{"formula": "trigonal AgSc(TeO3)2(0001) surface", "sg": "P-3m1", "xc": "DFT-r2SCAN", "surface energy per unit area [J m⁻²]": 0.40}
{"formula": "hexagonal Mn3Ir4Ga(11-20) surface", "sg": "P-6m2", "xc": "DFT-r2SCAN", "surface energy per unit area [J m⁻²]": 2.12}
{"formula": "cubic HfPt6In(211) surface", "sg": "Fm-3m", "xc": "DFT-r2SCAN", "surface energy per unit area [J m⁻²]": 2.07}
{"formula": "rhombohedral Cs2SrCdI6(10-17) surface", "sg": "R3", "xc": "r2SCAN+rVV10", "surface energy per unit area [J m⁻²]": 0.19}
{"formula": "hexagonal Co6Si2B(10-10) surface", "sg": "P-62m", "xc": "DFT-r2SCAN", "surface energy per unit area [J m⁻²]": 2.16}
{"formula": "SnAt2", "sg": "P-3m1", "case": "(10-13) surface", "xc": "DFT-r2SCAN", "surface energy per unit area [J m⁻²]": 0.10}
{"formula": "tetragonal Fe4CoSiB2(213) surface", "sg": "I4/mcm", "xc": "DFT-r2SCAN", "surface energy per unit area [J m⁻²]": 2.29}
{"formula": "tetragonal CsKCu4F12(103) surface", "sg": "I-4m2", "xc": "DFT-r2SCAN", "surface energy per unit area [J m⁻²]": 0.50}